{"formula": "a-InGaZnO₄", "case": "O atom (bonded to 2 In and 1 Zn; 2.92 Å from the defect) at an O vacancy holding one H (charge +1; as H on metal; the missing O was bonded to 1 Ga and 3 Zn; nearest metals Zn at 1.8 Å, Zn at 1.9 Å, Zn at 2.6 Å, Ga at 3.0 Å and In at 3.4 Å)", "xc": "HSE06 on r²SCAN geometries", "remark": "such values missed their lab check; a learned potential made the glass", "quadrupole coupling C_Q of ¹⁷O [MHz]": 6.02}
{"formula": "a-Ga₂O₃", "case": "O atom (bonded to 3 Ga; 2.41 Å from the defect) at an O vacancy holding two H (charge +2; as one H on metal and a hydroxyl; the missing O was bonded to 3 Ga; nearest metals Ga at 1.8 Å, Ga at 1.8 Å, Ga at 2.6 Å, Ga at 3.1 Å and Ga at 3.5 Å)", "xc": "HSE06 on r²SCAN geometries", "remark": "such values missed their lab check; a learned potential made the glass", "quadrupole coupling C_Q of ¹⁷O [MHz]": 5.78}
{"formula": "amorphous In-Ga-Zn oxide (In:Ga:Zn = 4:2:3)", "case": "O atom (bonded to 1 In and 2 Ga; 2.10 Å from the defect) at an O vacancy holding two H (charge +2; as one H on metal and a hydroxyl; the missing O was bonded to 3 In; nearest metals In at 2.1 Å, In at 2.5 Å, Zn at 2.8 Å, In at 2.9 Å and Zn at 3.4 Å)", "xc": "DFT-r2SCAN", "remark": "such values missed their lab check; a learned potential made the glass", "quadrupole coupling C_Q of ¹⁷O [MHz]": 4.07, "field-gradient asymmetry η": 0.20}
{"formula": "In-Ga-Zn oxide (amorphous, 1:1:4 metal atomic ratio)", "case": "O atom (bonded to 2 Ga and 2 Zn; 2.75 Å from the defect) at an O vacancy holding one H (charge -1; as H on metal; the missing O was bonded to 2 Ga and 1 Zn; nearest metals Ga at 1.8 Å, Zn at 1.9 Å, Ga at 2.7 Å, Ga at 3.1 Å and Ga at 3.4 Å)", "xc": "LAK on r²SCAN geometries", "remark": "such values missed their lab check; a learned potential made the glass; it may ionize in a larger cell; metals trap two of the electrons, and in HSE06 such forms are almost never as stable as charge +1", "quadrupole coupling C_Q of ¹⁷O [MHz]": 3.59}
{"formula": "a-In₂O₃", "case": "O atom (bonded to 3 In; 3.06 Å from the defect) at an O vacancy (charge 0; the missing O was bonded to 3 In; nearest metals In at 1.7 Å, In at 2.1 Å, In at 2.3 Å, In at 3.3 Å and In at 4.0 Å)", "xc": "HSE06 on r²SCAN geometries", "remark": "such values missed their lab check; a learned potential made the glass; the structure isn't a minimum in HSE06; it may ionize in a larger cell", "quadrupole coupling C_Q of ¹⁷O [MHz]": 5.00}
{"formula": "In-Ga-Zn oxide (amorphous, 1:2:1 metal atomic ratio)", "case": "O atom (bonded to 1 In and 2 Zn; 2.83 Å from the defect) at an O vacancy holding two H (charge 0; as two H on metals; the missing O was bonded to 1 Ga and 3 Zn; nearest metals Zn at 1.7 Å, Zn at 1.9 Å, Zn at 1.9 Å, Ga at 2.4 Å and In at 3.5 Å)", "xc": "HSE06 on r²SCAN geometries", "remark": "such values missed their lab check; a learned potential made the glass; includes a lasting rearrangement of the glass", "quadrupole coupling C_Q of ¹⁷O [MHz]": 3.97}
{"formula": "a-In-Ga-O (cation ratio In:Ga = 1:2)", "case": "O atom (bonded to 3 Ga; 3.71 Å from the defect) at interstitial H (charge +1; as a hydroxyl; nearest metals Ga at 2.3 Å, In at 2.5 Å, In at 2.5 Å, Ga at 2.7 Å and Ga at 2.9 Å)", "xc": "HSE06 on r²SCAN geometries", "remark": "such values missed their lab check; a learned potential made the glass", "quadrupole coupling C_Q of ¹⁷O [MHz]": 5.71}
{"formula": "a-Ga-Zn-O (cation ratio Ga:Zn = 1:5)", "case": "O atom (bonded to 4 Zn; 3.05 Å from the defect) at an O vacancy (charge +2; the missing O was bonded to 4 Zn; nearest metals Zn at 2.1 Å, Zn at 2.3 Å, Zn at 2.3 Å, Zn at 2.4 Å and Zn at 2.9 Å)", "xc": "HSE06 on r²SCAN geometries", "remark": "such values missed their lab check; a learned potential made the glass", "quadrupole coupling C_Q of ¹⁷O [MHz]": 1.74}
{"formula": "amorphous In-Ga-Zn oxide (In:Ga:Zn = 1:3:6)", "case": "O atom (bonded to 1 Ga and 2 Zn at 1.88 to 1.96 Å), defect-free, quenched sample 3", "xc": "HSE06 on r²SCAN geometries", "remark": "such values missed their lab check; a learned potential made the glass", "quadrupole coupling C_Q of ¹⁷O [MHz]": 2.40}
{"formula": "amorphous In-Ga-Zn oxide (In:Ga:Zn = 5:1:3)", "case": "O atom (bonded to 3 In; 1.91 Å from the defect) at interstitial H (charge +1; as a hydroxyl; nearest metals In at 2.3 Å, In at 2.5 Å, In at 2.6 Å, Ga at 2.6 Å and In at 3.2 Å)", "xc": "HSE06 on r²SCAN geometries", "remark": "such values missed their lab check; a learned potential made the glass", "quadrupole coupling C_Q of ¹⁷O [MHz]": 4.99}
{"formula": "In-Ga-Zn oxide (amorphous, 2:1:1 metal atomic ratio)", "case": "O atom (bonded to 2 In and 1 Ga; 3.56 Å from the defect) at an O vacancy holding two H (charge 0; as two H on metals; the missing O was bonded to 4 In; nearest metals In at 1.9 Å, In at 2.4 Å, In at 2.6 Å, In at 3.5 Å and In at 3.6 Å)", "xc": "HSE06 on r²SCAN geometries", "remark": "such values missed their lab check; a learned potential made the glass; includes a lasting rearrangement of the glass", "quadrupole coupling C_Q of ¹⁷O [MHz]": 4.98}
{"formula": "In-Ga-Zn oxide (amorphous, 3:2:1 metal atomic ratio)", "case": "O atom (bonded to 2 In and 2 Ga; 2.57 Å from the defect) at interstitial H (charge -1; as H on metal; nearest metals In at 1.7 Å, In at 2.0 Å, Ga at 2.6 Å, Ga at 2.7 Å and Ga at 3.5 Å)", "xc": "LAK on r²SCAN geometries", "remark": "such values missed their lab check; a learned potential made the glass; usually not the lowest form at this charge", "quadrupole coupling C_Q of ¹⁷O [MHz]": -2.80}
{"formula": "In-Ga-Zn oxide (amorphous, 3:1:2 metal atomic ratio)", "case": "O atom (bonded to 2 In and 1 Ga at 1.83 to 2.11 Å), defect-free, quenched sample 2", "xc": "HSE06 on r²SCAN geometries", "remark": "such values missed their lab check; a learned potential made the glass", "quadrupole coupling C_Q of ¹⁷O [MHz]": -4.78}